C5H7N11O6 in P-1 by DD-r²SCANH => calculated minimum direct band gap 4.411 eV
MgS2Zn in Pmc21, -3.6% [010] uniaxial strain, lateral dimensions fixed by M05-2X => calculated minimum direct band gap 6.149 eV
NaInO2 in I-42d by DFT (r2SCAN) => calculated minimum direct band gap 1.923 eV [experimental value: NaInO2 (R-3m): band gap = 3.9 eV (powder)]
F6HgPd in R-3 by PBE0 => calculated minimum direct band gap 4.268 eV
C2SiTi in P63mc, +1.5% [11-20] uniaxial strain by GW (G₀W₀@PBE) => calculated minimum direct band gap 1.697 eV
C3Y4 in I-43d, at p = 1.5 GPa by hybrid DFT (HSE06) => calculated minimum direct band gap 1.098 eV
Br4I2K2Ti in C2/m by DFT (LDA) => calculated minimum direct band gap 1.222 eV
AlB2LuO6 in R-3, ε_biax = +2.4% in the (0001) plane by DD-r²SCANH => calculated minimum direct band gap 9.313 eV, median of the optical transition energies 15.38 eV